| crystal | case | theory | remark | dissociation energy at 0 K [eV] |
|---|---|---|---|---|
| gas-phase dissociation GeHEt3 → GeHEt2 + C2H5 | - | B2GP-PLYP-D3(BJ)//ωB97X-D3(BJ) | not checked against measurements | 3.21 |
| gas-phase dissociation isoprene → CH2CHC(CH2)2 + H | parent molecule: 2-methyl-1,3-butadiene | CCSD(T)//ωB97X-D3(BJ) | not checked against measurements | 3.86 |
| the gas-phase dissociation Hf(NH2)2(NMe2)2 → Hf(NH2)2(NMe2) + NMe2 | - | PBE0-D3(BJ)//ωB97X-D3(BJ) | not checked against measurements | 3.88 |
| the gas-phase dissociation TaOCl → TaCl + O | - | PBE0-D3(BJ)//ωB97X-D3(BJ) | not checked against measurements; a ground state's spin is unsure; lacks the spin-orbit correction | 8.22 |
| gas-phase dissociation Te(vinyl)Cl → Te(vinyl) + Cl | - | r2SCAN-D4//ωB97X-D3(BJ) | not checked against measurements | 2.61 |
| reaction RuH2F(g) → RuHF(g) + H(g) | - | ωB97M-V//ωB97X-D3(BJ) | not checked against measurements; a species has a lower, rearranged form; a ground state's spin is unsure | 2.45 |
| reaction WOI(g) → WI(g) + O(g) | - | PBE0-D3(BJ)//ωB97X-D3(BJ) | not checked against measurements | 7.26 |
| dissociation of gaseous ZrH3(SH) into ZrH3 and SH | - | PBE0-D3(BJ)//ωB97X-D3(BJ) | not checked against measurements | 3.99 |
| the gas-phase dissociation nHexNH2 → CH3CH2CH2CH2CH2CH2 + NH2 | parent molecule: hexylamine | r2SCAN-D4//ωB97X-D3(BJ) | not checked against measurements | 3.26 |
| the gas-phase dissociation SiMeCl2 → SiMeCl + Cl | - | PBE0-D3(BJ)//ωB97X-D3(BJ) | not checked against measurements | 3.53 |
| reaction SnH2F(g) → SnH2(g) + F(g) | - | r2SCAN-D4//ωB97X-D3(BJ) | not checked against measurements | 4.07 |
| gas-phase dissociation n-C6H14 → CH3CH2CHCH2CH2CH3 + H | parent molecule: hexane | B2GP-PLYP-D3(BJ)//ωB97X-D3(BJ) | not checked against measurements | 4.10 |